DFT results

Compound & Case & Method & Shortest adsorbate–surface Si–Rh distance [Å] & Shortest adsorbate–surface H–Rh distance [Å] \\
\hline
SiH3(NEt2) adsorbed on bare Rh(111) & coverage 1.01 per nm², reacted: split into SiC4H10N (on Rh) and 3 × H (on Rh), 3 Si-H bonds opened & r²SCAN+rVV10 & 2.27 & 1.78 \\